Simulation summary

compound & symmetry & system & method & remark & result \\
\hline
Rh$_{4}$NiCoS$_{8}$ & F$\bar{4}$3m, cubic & - & r²SCAN & doubtful: it includes the strain energy of another functional's geometry & heat of formation -0.59 eV per atom \\
Sn$_{6}$Cu$_{2}$Ag$_{3}$Co & P$\bar{3}$m1, trigonal & uniaxial [11$\bar{2}$0] strain of +3% & r2SCAN+rVV10 & - & DOS near E$_{F}$ (about ±0.4 eV) 0.428 states/eV per atom \\
Na$_{2}$HCl & R$\bar{3}$m, rhombohedral & - & PBEsol+D3(BJ) & - & incompressibility 27 GPa \\
V$_{4}$P$_{2}$O & P$\bar{6}$m2, hexagonal & at 10 gigapascals & PBEsol & - & mean atomic volume 12.1 Å³/atom \\
Ga$_{3}$PAs$_{2}$ & Cm, monoclinic & - & GFN1-xTB (tight binding) & without LO-TO splitting & highest-frequency Γ mode without LO–TO splitting 313 1/cm \\
TiTaN$_{2}$ & P$\bar{6}$, hexagonal & - & PET-OMAD-S (machine-learned potential) & - & heat of formation -1.49 eV per atom \\
Cd$_{2}$AsPTe$_{6}$ & Cm, monoclinic & - & PBE+D3(BJ) & - & cell length a 7.016 Å; b-axis length 12.15 Å; length of lattice vector c 7.507 Å; mass density 5.968 g/cm^3; mean nearest-neighbor separation 2.595 Å; β angle of the conventional unit cell 107.6 ° \\
PbCaTe$_{2}$ & P4/mmm, tetragonal & (001) biaxial strain, ε$_{∥}$ = +2.4%, ε$_{⊥}$ = 0 & optB88-vdW & - & hole eff. mass (directional harmonic avg.) 0.189 m_0; strain energy per atom 11.99 meV atom⁻¹; mean biaxial stress (tension positive) 2.166 GPa \\